r2SCAN+rVV10 gives the reaction B-N + H2O → B-OH + H-N of one molecule with one B-N bond in amorphous SiBCN with 8% H (modelled as Si28B24N54C8H10) (at one 1.43 Å bond picked as typical, with the attacked B bonded to 3 N, and the leaving N to 3 B at angles of 111° and 123° to the bond, with the molecule beside it, before it reacts) (remark: the glass is a bond-switching model) a QTAIM charge of the attacked B center of 2.26 e, a q_Bader(leaving N) of -2.26 e, a net atomic charge of the molecule's O from Bader analysis of -1.27 e and a Bader charge on the transferred H atom of 0.60 e.